Calculated properties

Calculations on the reactant complex of the gas-phase silylation RhCl(CO)2 + SiH4 → Rh(SiH3)(CO)2 + HCl (singlet) with r²SCAN-D4//ωB97X-D3(BJ) (remark: not checked against measurements) yield an enthalpy at 298 K relative to the separated reactants of -75.6 kJ/mol.
Calculations on an intermediate in the gas-phase ligand-exchange reaction NbF5 + BH3 → NbHF4 + BH2F (singlet state, after bond formation but before bond cleavage) with PBE0-D3(BJ)//ωB97X-D3(BJ) (remark: not checked against measurements) yield an enthalpy at 298 K relative to the separated reactants of -61.7 kJ/mol.